Calculated properties

mBEEF run on GeTa₂V₃ [R-3m] finished: density of states within about 0.2 eV of the Fermi energy = 0.915 states/eV per atom
LDA run on AuNa₃ [I4/mmm] finished: theoretical bandgap = 0.00 eV
DD-RSH-CAM run on GaIn₂S₆Sc [Pm], at the lattice parameters of ScGaBi₂S₆ finished: theoretical minimum direct band gap = 3.068 eV
SCAN run on CaAg2Se2 [P-3m1], on the lattice of CaAg2Te2 finished: theoretical bandgap = 0.72 eV